Crystal & Space group & System & Method & Result \\
\hline
Ru2Ir & Cmcm, No. 63 & 193Ir Mössbauer spectrum & DFT (r2SCAN) & iridium quadrupole splitting Δ -0.19 mm/s \\
Ag3AuF6 & P21/c & 197Au Mössbauer spectrum & DFT (r2SCAN) & gold quadrupole splitting Δ -2.69 mm/s; principal EFG component Vzz at the Au site -25.3 ×10²¹ V/m²; EFG asymmetry parameter η at the Au site 0.08 \\
RhCu6Au2 & P6/mmm, No. 191 & 197Au Mössbauer spectrum & DFT (r2SCAN) & gold quadrupole splitting Δ -2.22 mm/s; principal EFG component Vzz at the Au site -21.0 ×10²¹ V/m²; EFG asymmetry parameter η at the Au site 0.00 \\
AuSbSe3 & C2/m, No. 12 & 197Au Mössbauer spectrum & r2SCAN+rVV10 & gold quadrupole splitting Δ 1.63 mm/s; principal EFG component Vzz at the Au site 15.1 ×10²¹ V/m²; EFG asymmetry parameter η at the Au site 0.33 \\